Relaxed structures from a DFT study of these cases:
- an O vacancy with 2 Al in place of 2 Hf beside it near the interface of amorphous HfO2 on amorphous InGaZnO4
- an O vacancy near the interface of amorphous HfO2 on amorphous InGaZnO4

They can include metastable forms and reference structures, such as a clean host or a free molecule. Learned potentials proposed many of the starting structures, and made any amorphous part.

A periodic cell (Al2Ga20Hf38In20O159Zn20, charge +2), relaxed in HSE06:
259
Lattice="11 0 0 0 11 0 0 0 26.3517" pbc="T T T"
O 8.025 1.106 0.016
O 6.079 8.492 0.109
In 1.693 9.407 0.279
O 4.286 5.85 0.354
O 5.223 0.178 0.511
O 3.426 8.386 0.634
Ga 0.8 4.32 0.752
O 10.357 5.601 0.771
In 9.674 2.026 0.993
Zn 5.155 2.09 1.065
O 0.167 7.956 1.159
O 7.207 5.446 1.527
O 7.746 9.849 1.484
Zn 6.895 7.456 1.574
In 4.853 9.628 1.812
O 0.722 10.305 1.931
In 1.897 1.08 1.991
O 0.66 2.795 1.989
O 1.78 5.36 2.036
In 9.698 9.417 1.953
Zn 7.258 0.629 2.073
Ga 9.002 5.523 2.126
In 3.569 6.679 2.088
O 3.61 2.248 2.326
O 6.58 2.458 2.391
O 8.681 7.416 2.37
O 9.224 3.718 2.598
Ga 0.645 6.802 2.556
Zn 6.181 4.289 2.723
O 9.183 0.964 2.801
O 5.268 7.788 2.759
O 3.225 10.531 2.817
Zn 3.036 3.925 3.035
O 2.014 7.857 3.132
O 4.588 5.103 3.359
O 5.867 10.856 3.416
O 10.42 5.937 3.639
Ga 1.726 9.662 3.591
Zn 4.273 0.993 3.767
Zn 8.146 2.51 3.813
In 0.05 3.849 3.805
O 10.125 9.211 4.013
O 1.159 0.583 4.154
O 7.439 5.833 4.548
O 1.944 3.978 4.644
In 8.896 7.51 4.575
In 10.132 0.284 4.657
In 5.538 6.895 4.651
Ga 6.731 10.207 4.893
O 7.013 8.437 5.008
O 10.12 2.659 5.202
O 6.843 3.031 5.162
O 3.482 6.611 5.167
O 8.15 0.361 5.369
O 2.205 9.481 5.391
O 3.687 1.772 5.464
In 3.396 4.654 5.905
Ga 7.102 4.654 5.917
In 1.985 0.57 6.121
Zn 5.438 1.988 6.106
Ga 2.848 7.971 6.177
O 5.829 10.93 6.348
O 5.414 5.278 6.448
O 9.652 7.474 6.564
O 10.938 10.648 6.576
Ga 10.523 3.084 6.948
O 4.569 8.307 6.868
Zn 0.126 8.738 6.884
Ga 7.757 0.838 7.12
O 8.18 4.838 7.401
O 1.575 7.487 7.391
O 0.902 1.913 7.549
O 10.893 4.802 7.521
Ga 4.74 10.002 7.503
O 6.477 2.059 7.745
Ga 9.534 6.083 7.721
O 9.163 2.094 7.783
Zn 5.357 6.773 7.771
O 3.038 10.681 7.773
O 2.929 4.376 7.934
Zn 1.5 5.742 8.261
O 8.435 10.568 8.277
In 10.385 0.437 8.499
O 7.025 7.143 8.72
Zn 2.077 2.656 8.848
In 7.708 3.391 8.89
O 0.44 9.602 9.057
O 5.675 10.219 9.059
In 7.463 9.044 9.244
O 4 2.412 9.307
Ga 2.256 10.022 9.317
Zn 5.601 1.204 9.385
O 4.338 6.242 9.396
Ga 4.271 4.317 9.473
O 9.985 6.829 9.509
O 6.129 4.367 10.047
O 3.506 8.844 9.962
O 1.764 5.87 10.215
O 7.21 1.897 10.332
O 9.115 4.051 10.258
Ga 10.702 8.446 10.329
O 2.134 0.471 10.414
O 1.036 3.004 10.543
O 10.056 0.982 10.557
In 6.112 6.498 10.561
Ga 2.927 7.23 10.687
O 9.021 9.188 10.766
Ga 9.44 5.713 10.887
Ga 4.838 9.771 11.047
O 6.338 8.607 11.117
O 3.558 4.014 11.241
O 5.132 0.574 11.268
O 1.234 8.16 11.342
In 8.213 0.47 11.388
In 3.483 1.8 11.351
Ga 1.602 4.485 11.399
Zn 0.697 0.472 11.611
In 10.091 2.861 11.641
O 7.897 6.252 11.727
Zn 6.673 3.177 11.801
O 4.167 6.662 12.041
O 10.694 5.031 12.155
In 8.206 8.512 12.658
O 3.989 9.411 12.655
O 0.03 10.094 12.713
O 8.183 2.214 12.799
Ga 3.89 5.014 12.897
O 0.233 1.93 13.116
O 5.631 4.276 13.099
O 10.063 7.579 13.102
O 2.128 4.204 13.219
Ga 0.829 8.498 13.171
O 7.848 10.557 13.163
O 3.025 1.305 13.309
Zn 5.045 8.036 13.409
Zn 7.071 5.809 13.462
Al 10.813 6.06 13.614
O 1.392 6.767 13.904
O 6.835 7.642 13.868
Zn 10.63 0.157 14.149
Zn 3.338 10.481 14.052
Hf 1.796 2.513 14.335
Hf 7.696 1.054 14.662
O 4.035 5.615 14.746
O 1.802 9.073 14.741
O 10.069 5.401 15.044
O 7.261 4.838 15.065
O 5.999 2.261 15.187
O 4.487 8.226 15.289
O 1.058 0.742 15.44
Hf 5.374 4.176 15.36
O 9.305 0.209 15.49
O 8.929 2.598 15.463
Hf 2.733 7.199 15.466
Al 8.793 4.306 15.605
O 3.531 2.985 15.765
O 6.308 10.86 15.766
O 0.739 3.224 15.914
O 3.539 10.851 15.97
O 1.666 5.724 16.54
Hf 4.835 1.259 16.566
Hf 10.456 1.652 16.612
Hf 5.72 9.092 16.623
Hf 1.628 10.112 16.673
Hf 10.748 6.153 16.946
O 10.464 8.048 16.917
O 7.361 8.058 16.961
O 8.6 5.745 17.232
O 2.521 8.302 17.151
O 5.707 4.517 17.33
Hf 2.253 3.726 17.395
O 9.233 4.432 17.367
O 10.916 10.903 17.665
O 5.009 7.494 17.92
O 6.046 1.62 18.087
Hf 8.948 8.733 18.116
Hf 6.577 6.317 18.209
O 9.371 1.967 18.271
O 3.559 2.295 18.254
O 0.8 2.783 18.346
O 5.227 10.053 18.385
O 2.531 10.55 18.355
O 8.103 10.481 18.487
O 2.717 4.963 18.885
O 10.78 5.783 18.953
Hf 3.579 8.651 19.027
Hf 5.337 3.309 19.218
Hf 10.14 3.626 19.319
O 8.152 7.273 19.282
Hf 9.841 0.367 19.526
Hf 6.5 0.329 19.729
O 1.765 7.883 19.709
Hf 2.834 0.871 19.84
O 5.835 5.395 19.752
O 10.135 9.181 19.75
O 6.951 2.595 20.207
O 8.658 4.694 20.206
Hf 1.521 5.843 20.173
O 4.74 1.312 20.401
O 0.747 0.238 20.51
O 3.199 10.02 20.634
O 9.955 2.131 20.678
O 4.352 7.684 20.658
O 0.482 4.147 20.828
O 8.265 0.178 20.867
O 4.396 3.809 20.902
Hf 9.294 6.519 20.882
Hf 0.824 9.193 21.019
O 2.408 2.108 21.428
O 6.134 9.942 21.401
Hf 4.697 5.786 21.601
O 0.149 7.053 21.551
Hf 7.681 3.672 21.763
Hf 0.514 2.303 21.94
O 2.58 5.938 21.876
O 8.142 7.785 21.889
O 6.561 5.285 22.261
Hf 4.316 9.272 22.264
Hf 8.023 9.762 22.324
Hf 4.278 2.41 22.422
O 2.146 8.708 22.54
O 10.226 9.582 22.484
O 8.976 5.4 22.646
O 4.184 0.301 22.864
O 6.34 2.516 22.914
O 8.987 2.801 23.104
O 5.145 7.427 23.066
O 4.202 4.345 23.262
Hf 1.59 6.961 23.321
O 0.704 0.835 23.459
Hf 7.274 6.759 23.545
O 0.567 3.428 23.592
O 8.624 0.086 23.935
O 7.268 8.815 24.039
Hf 9.785 4.406 24.289
Hf 10.514 10.394 24.343
Hf 7.585 1.9 24.44
O 3.317 2.152 24.354
O 0.143 6.053 24.46
O 4.05 9.338 24.469
O 6.219 0.374 24.615
O 2.976 6.429 24.604
Hf 4.213 0.289 24.909
O 5.962 5.987 24.919
O 0.692 8.663 24.893
O 8.632 6.383 25.047
Hf 1.262 2.047 25.052
Hf 3.907 4.422 25.215
O 8.153 3.682 25.284
Hf 4.602 7.492 25.291
Hf 10.239 7.289 25.781
O 9.339 9.206 25.795
Hf 7.365 10.031 25.768
O 10.887 0.71 25.919
O 5.397 3.267 25.932
O 10.675 3.267 25.929
O 2.192 3.723 26.049
Zn 6.788 4.722 26.143
O 2.446 0.427 26.174

A periodic cell (Al2Ga20Hf38In20O159Zn20, charge +1, net moment 1 μB), relaxed in HSE06:
259
Lattice="11 0 0 0 11 0 0 0 26.3517" pbc="T T T"
O 8.014 1.143 0.028
O 6.065 8.544 0.1
O 4.312 5.898 0.302
In 1.676 9.459 0.275
O 5.177 0.243 0.51
O 3.416 8.445 0.618
Ga 0.79 4.347 0.74
O 10.344 5.632 0.762
In 9.685 2.037 0.984
Zn 5.101 2.144 1.055
O 0.154 7.987 1.176
O 7.218 5.518 1.486
O 7.767 9.872 1.456
Zn 6.881 7.527 1.584
In 4.827 9.689 1.807
Zn 7.242 0.675 2.001
In 1.905 1.112 2.025
O 0.639 2.81 1.981
O 1.78 5.406 1.992
In 3.571 6.727 2.019
In 9.696 9.428 1.98
O 0.738 10.331 1.968
Ga 9.002 5.571 2.121
O 3.592 2.306 2.365
O 6.548 2.522 2.359
O 8.656 7.453 2.409
O 9.203 3.759 2.594
Zn 6.152 4.356 2.616
Ga 0.652 6.824 2.57
O 9.156 1.008 2.826
O 5.242 7.845 2.762
O 3.24 10.586 2.902
Zn 3 4.011 3.04
O 2.033 7.871 3.142
O 4.583 5.167 3.264
O 5.892 10.937 3.34
O 10.406 5.959 3.627
Ga 1.74 9.675 3.624
Zn 8.087 2.552 3.742
Zn 4.304 1.088 3.816
In -0.001 3.85 3.811
O 10.082 9.248 4.04
O 1.167 0.584 4.208
O 1.871 4.031 4.612
O 7.38 5.855 4.588
In 5.464 6.873 4.643
In 8.835 7.545 4.601
In 10.097 0.313 4.683
Ga 6.645 10.222 4.856
O 6.943 8.453 5.004
O 10.14 2.617 5.231
O 6.905 2.999 5.184
O 3.463 6.43 5.232
O 8.091 0.28 5.448
O 2.125 9.395 5.434
O 3.685 2.079 5.511
In 3.409 4.383 5.942
Ga 7.089 4.636 5.934
O 5.421 10.927 6.039
Zn 5.498 1.956 6.111
In 1.967 0.559 6.155
Ga 2.801 7.839 6.154
O 5.396 5.124 6.529
O 9.645 7.471 6.564
O 10.916 10.662 6.597
O 4.531 8.217 6.82
Zn 0.143 8.738 6.864
Ga 10.567 3.07 6.963
Ga 7.915 0.851 7.176
O 8.202 4.804 7.403
O 1.551 7.443 7.422
Ga 4.691 9.942 7.39
O 10.911 4.788 7.512
O 0.936 1.895 7.577
O 6.538 1.95 7.736
Ga 9.548 6.065 7.711
O 9.227 2.091 7.837
Zn 5.33 6.701 7.755
O 3.012 10.649 7.767
O 2.912 4.295 7.993
Zn 1.52 5.694 8.279
O 8.504 10.555 8.34
In 10.451 0.417 8.567
O 7.007 7.109 8.697
O 5.74 10.189 8.844
Zn 2.102 2.585 8.922
In 7.708 3.366 8.904
O 0.462 9.566 9.06
In 7.455 9.014 9.216
O 4.044 2.34 9.33
Ga 2.276 9.975 9.331
Zn 5.615 1.098 9.353
O 4.324 6.199 9.399
Ga 4.278 4.261 9.474
O 10.002 6.785 9.503
O 6.136 4.343 10.021
O 3.538 8.806 9.967
O 1.763 5.81 10.245
O 7.182 1.866 10.345
O 9.13 3.993 10.276
Ga 10.707 8.404 10.325
O 2.142 0.445 10.405
O 10.076 0.951 10.602
O 1.032 2.944 10.585
In 6.122 6.467 10.551
Ga 2.945 7.168 10.671
O 9.026 9.144 10.758
Ga 9.468 5.662 10.882
O 6.331 8.585 11.081
Ga 4.799 9.664 11.148
O 5.143 0.443 11.225
O 3.571 3.942 11.245
O 1.264 8.143 11.309
In 8.216 0.449 11.393
In 3.536 1.72 11.375
Ga 1.614 4.423 11.429
Zn 0.731 0.452 11.645
In 10.098 2.827 11.712
O 7.918 6.209 11.696
Zn 6.712 3.172 11.803
O 4.196 6.602 12.021
O 10.712 4.981 12.171
In 8.237 8.507 12.662
O 3.946 9.297 12.725
O 0.08 10.062 12.741
O 8.232 2.214 12.79
Ga 3.918 4.957 12.891
O 5.661 4.247 13.071
O 10.097 7.549 13.055
O 0.277 1.874 13.171
O 2.166 4.11 13.238
Ga 0.87 8.454 13.15
O 7.868 10.546 13.17
O 3.036 1.168 13.319
Zn 5.048 7.914 13.442
Zn 7.188 5.757 13.457
Al 10.831 6.036 13.619
O 1.439 6.72 13.846
O 6.866 7.589 13.822
Zn 10.735 0.129 14.2
Zn 3.323 10.364 14.169
Hf 1.877 2.434 14.358
Hf 7.736 1.083 14.692
O 4.035 5.556 14.725
O 1.765 9.002 14.8
O 7.31 4.767 15.031
O 5.996 2.248 15.148
O 10.072 5.459 15.054
Hf 5.427 4.17 15.345
O 4.504 8.104 15.302
O 9.367 0.255 15.479
Hf 2.729 7.142 15.474
O 1.084 0.576 15.619
O 8.867 2.636 15.587
O 3.546 2.931 15.75
Al 8.828 4.39 15.836
O 0.822 3.079 15.926
O 6.498 10.908 15.857
O 3.907 10.661 15.977
O 1.602 5.68 16.516
Hf 4.88 1.267 16.578
Hf 5.605 9.211 16.602
Hf 10.405 1.689 16.681
Hf 1.228 9.844 16.792
O 10.592 8.19 16.923
Hf 10.736 6.173 16.983
O 7.349 8.227 16.951
O 8.472 5.779 17.067
O 2.506 8.229 17.171
O 9.964 4.221 17.3
O 5.7 4.562 17.306
Hf 2.228 3.636 17.398
O 10.608 10.769 17.74
O 5.029 7.606 17.937
O 6.089 1.692 18.095
Hf 8.95 8.891 18.063
O 3.601 2.293 18.214
Hf 6.616 6.424 18.159
O 2.316 10.539 18.286
O 9.35 1.958 18.364
O 5.128 10.174 18.404
O 0.916 2.562 18.454
O 8.01 10.528 18.614
O 2.639 4.956 18.841
O 10.748 5.95 19.041
Hf 3.549 8.71 19.003
Hf 5.352 3.384 19.182
O 8.197 7.328 19.197
Hf 10.188 3.661 19.3
Hf 9.756 0.411 19.64
Hf 2.74 0.927 19.738
O 5.851 5.476 19.707
O 1.733 7.939 19.705
Hf 6.439 0.4 19.757
O 10.063 9.177 19.828
O 6.92 2.65 20.219
O 8.686 4.721 20.165
Hf 1.53 5.893 20.166
O 4.676 1.369 20.378
O 0.688 0.281 20.536
O 4.308 7.736 20.634
O 3.148 10.092 20.589
O 9.913 2.212 20.738
O 0.526 4.177 20.8
Hf 9.324 6.576 20.792
O 4.373 3.875 20.852
O 8.196 0.279 20.968
Hf 0.797 9.23 21.012
O 2.396 2.12 21.388
O 6.104 9.956 21.401
Hf 4.713 5.833 21.561
O 0.156 7.087 21.586
Hf 7.725 3.694 21.742
O 8.133 7.809 21.841
Hf 0.517 2.338 21.934
O 2.596 5.988 21.864
O 6.572 5.298 22.225
Hf 4.282 9.318 22.226
Hf 7.995 9.774 22.322
Hf 4.268 2.44 22.359
O 2.131 8.76 22.534
O 10.199 9.618 22.5
O 8.995 5.42 22.61
O 4.181 0.343 22.843
O 6.341 2.549 22.9
O 5.144 7.466 23.026
O 8.985 2.824 23.134
O 4.203 4.371 23.225
Hf 1.588 7.001 23.3
O 0.692 0.868 23.466
Hf 7.306 6.767 23.491
O 0.572 3.464 23.585
O 8.602 0.103 23.965
O 7.267 8.819 24.031
O 3.302 2.187 24.327
Hf 9.779 4.447 24.279
Hf 10.501 10.423 24.339
Hf 7.566 1.944 24.433
O 4.046 9.378 24.439
O 0.17 6.077 24.47
O 6.21 0.4 24.62
O 2.99 6.465 24.581
Hf 4.207 0.329 24.885
O 5.986 6.036 24.872
O 0.696 8.697 24.897
Hf 1.26 2.078 25.048
O 8.659 6.402 25.005
Hf 3.89 4.46 25.171
Hf 4.625 7.534 25.237
O 8.146 3.72 25.286
Hf 7.381 10.05 25.742
Hf 10.252 7.314 25.772
O 9.341 9.215 25.775
O 10.885 0.73 25.934
O 5.379 3.317 25.921
O 10.671 3.295 25.921
O 2.191 3.756 26.041
Zn 6.776 4.774 26.111
O 2.442 0.47 26.181

A periodic cell (Al2Ga20Hf38In20O159Zn20), relaxed in HSE06:
259
Lattice="11 0 0 0 11 0 0 0 26.3517" pbc="T T T"
O 7.995 1.085 0.057
O 6.017 8.533 0.067
O 4.248 5.925 0.311
In 1.634 9.456 0.259
O 5.145 0.246 0.515
O 3.377 8.457 0.629
O 10.337 5.589 0.744
Ga 0.816 4.328 0.758
In 9.655 2.04 0.989
Zn 5.098 2.144 1.071
O 0.13 7.976 1.181
O 7.19 5.498 1.501
Zn 6.882 7.524 1.549
O 7.694 9.82 1.488
In 4.819 9.685 1.816
Zn 7.229 0.647 2.035
In 1.897 1.107 2.029
O 0.642 2.807 2.005
O 1.773 5.404 2.004
In 9.663 9.43 1.966
O 0.725 10.329 1.961
Ga 8.987 5.553 2.11
In 3.553 6.734 2.052
O 3.583 2.306 2.369
O 6.538 2.5 2.387
O 8.651 7.43 2.4
O 9.188 3.733 2.588
Zn 6.143 4.336 2.634
Ga 0.631 6.819 2.572
O 9.152 0.975 2.812
O 5.239 7.837 2.759
O 3.23 10.592 2.895
Zn 2.986 4.003 3.053
O 2.01 7.865 3.147
O 4.573 5.157 3.274
O 5.865 10.928 3.36
O 10.392 5.939 3.619
Ga 1.736 9.674 3.617
Zn 4.292 1.095 3.84
Zn 8.085 2.53 3.767
In 10.985 3.841 3.818
O 10.06 9.237 4.02
O 1.156 0.572 4.218
O 1.853 4.041 4.619
O 7.395 5.851 4.607
In 5.471 6.868 4.649
In 8.837 7.538 4.61
In 10.088 0.28 4.688
Ga 6.612 10.225 4.889
O 6.942 8.458 5.01
O 10.128 2.603 5.235
O 6.924 2.997 5.218
O 3.455 6.437 5.231
O 8.067 0.316 5.418
O 2.172 9.402 5.407
O 3.704 2.119 5.509
In 3.417 4.38 5.926
Ga 7.113 4.636 5.965
O 5.381 10.944 6.06
In 1.936 0.488 6.184
Zn 5.49 1.973 6.161
Ga 2.802 7.85 6.159
O 5.404 5.144 6.497
O 9.646 7.454 6.577
O 10.909 10.626 6.598
O 4.541 8.239 6.793
Ga 10.583 3.069 6.96
Zn 0.1 8.709 7.027
Ga 7.917 0.92 7.143
O 8.204 4.811 7.447
Ga 4.642 9.954 7.428
O 10.909 4.787 7.503
O 1.591 7.451 7.467
O 0.933 1.876 7.577
Zn 5.354 6.728 7.703
O 6.561 2 7.77
Ga 9.542 6.078 7.773
O 2.934 10.567 7.806
O 9.244 2.118 7.857
O 2.92 4.258 7.976
Zn 1.507 5.663 8.264
O 8.497 10.588 8.251
In 10.435 0.395 8.572
O 7.003 7.15 8.648
O 5.771 10.243 8.81
Zn 2.114 2.564 8.904
In 7.786 3.379 8.981
In 7.449 9.053 9.134
O 0.361 9.532 9.087
O 4.061 2.281 9.294
O 4.356 6.143 9.313
Zn 5.677 1.106 9.397
Ga 4.318 4.197 9.422
Ga 2.206 9.805 9.399
O 10.009 6.792 9.501
O 3.698 8.761 9.812
O 6.148 4.317 9.986
O 1.792 5.775 10.223
O 2.211 0.328 10.428
O 7.19 1.903 10.432
O 9.144 4.07 10.408
In 6.165 6.417 10.503
Ga 3.08 7.082 10.464
Ga 10.686 8.358 10.506
O 10.099 1.022 10.597
O 1.13 2.899 10.626
O 8.967 9.321 10.652
Ga 9.47 5.792 11.02
O 1.542 8.255 10.994
O 6.268 8.583 11.084
Ga 4.734 9.623 11.125
O 3.637 3.918 11.2
O 5.144 0.369 11.272
In 3.558 1.687 11.333
In 8.259 0.453 11.385
Ga 1.644 4.432 11.439
Zn 0.735 0.5 11.581
O 7.841 6.313 11.635
In 10.149 2.879 11.795
Zn 6.828 3.278 11.907
O 4.306 6.584 11.925
O 10.116 7.434 12.209
O 10.821 4.956 12.281
In 8.101 8.436 12.366
O 3.682 9.188 12.693
O 0.418 9.922 12.653
Ga 4.05 4.925 12.804
Ga 1.778 8.695 12.836
O 8.329 2.271 12.861
O 0.402 1.801 13.132
O 7.94 10.539 13.143
O 5.682 4.148 13.192
O 2.292 4.174 13.219
O 3.18 1.151 13.328
Al 10.901 6.368 13.428
Zn 5.146 7.707 13.418
O 1.551 6.97 13.62
O 6.978 7.788 13.861
Zn 10.989 10.941 14.138
Hf 2.021 2.486 14.256
Zn 3.518 10.418 14.261
Hf 7.86 1.099 14.647
O 4.122 5.746 14.595
O 1.989 9.082 14.858
O 9.981 6.271 14.971
Zn 8.085 7.018 15.168
O 4.628 8.293 15.212
O 9.566 0.286 15.303
O 6.209 2.514 15.253
Hf 5.528 4.439 15.334
Hf 2.849 7.233 15.382
O 1.151 0.43 15.69
O 3.533 2.961 15.696
O 0.837 2.943 15.755
O 6.601 0.09 15.852
O 6.899 5.719 15.946
O 8.74 2.463 15.967
O 4.13 10.805 16.015
O 1.674 5.739 16.232
Hf 4.975 1.504 16.524
O 7.699 8.565 16.463
Hf 5.758 9.312 16.546
Hf 10.578 1.583 16.646
Hf 10.887 6.049 16.843
Hf 1.294 9.713 16.805
O 10.791 8.159 16.955
O 2.696 8.148 17.163
Hf 2.105 3.523 17.384
O 5.329 4.345 17.366
Al 7.893 2.756 17.481
O 10.931 4.148 17.578
O 5.334 7.675 17.846
O 10.562 10.685 17.754
Hf 9.079 9.004 17.86
O 6.409 1.877 18.003
Hf 6.621 6.083 18.028
O 8.109 4.385 18.088
O 3.716 2.255 18.172
O 1.19 1.979 18.325
O 9.32 2.017 18.33
O 2.398 10.399 18.276
O 5.239 10.194 18.447
O 8.034 10.542 18.613
O 2.485 4.927 18.744
O 8.233 7.28 18.725
O 10.661 6.124 19.008
Hf 3.664 8.694 18.974
Hf 5.296 3.393 19.275
Hf 9.903 3.912 19.328
Hf 2.688 0.943 19.586
Hf 9.733 0.445 19.659
O 5.715 5.447 19.666
O 1.785 7.94 19.655
Hf 6.408 0.262 19.825
O 9.993 9.012 19.834
Hf 1.446 5.888 20.11
O 4.746 1.405 20.308
O 6.972 2.843 20.282
O 0.619 0.217 20.496
Hf 9.329 7.01 20.488
O 8.79 5.048 20.569
O 4.324 7.74 20.627
O 3.129 10.088 20.569
O 9.9 2.264 20.658
O 0.496 4.163 20.691
O 4.227 3.892 20.872
O 8.202 0.267 20.975
Hf 0.871 9.199 20.962
O 2.376 2.047 21.325
O 6.09 9.955 21.383
O 0.12 7.141 21.542
Hf 4.615 5.854 21.555
O 2.501 6.012 21.835
O 8.043 7.806 21.801
Hf 0.505 2.36 21.86
Hf 7.66 3.838 21.886
O 6.429 5.382 22.22
Hf 4.218 9.337 22.243
Hf 4.227 2.443 22.365
Hf 8.015 9.766 22.356
O 2.106 8.76 22.525
O 10.146 9.608 22.487
O 4.202 0.343 22.831
O 6.285 2.605 22.981
O 8.688 5.365 23.081
O 5.051 7.519 23.07
O 8.955 2.785 23.167
O 4.108 4.367 23.228
Hf 1.494 7.002 23.302
O 0.663 0.876 23.427
O 0.56 3.454 23.543
Hf 7.237 6.777 23.558
O 8.589 0.111 23.977
O 7.27 8.845 24.027
O 3.287 2.155 24.304
Hf 9.802 4.33 24.34
Hf 10.489 10.431 24.328
O 0.024 6.091 24.428
Hf 7.538 1.928 24.472
O 3.95 9.403 24.459
O 6.199 0.375 24.628
O 2.897 6.477 24.58
Hf 4.197 0.332 24.902
O 5.862 5.97 24.853
O 0.657 8.688 24.872
Hf 1.268 2.049 25.028
Hf 3.909 4.478 25.184
Hf 4.533 7.546 25.249
O 8.434 6.644 25.285
O 8.194 3.631 25.435
Hf 10.175 7.311 25.802
O 9.358 9.293 25.839
Hf 7.374 10.034 25.764
O 10.888 0.717 25.913
O 5.38 3.309 25.927
O 10.725 3.239 25.951
O 2.201 3.749 26.026
Zn 6.811 4.798 26.093
O 2.426 0.481 26.176
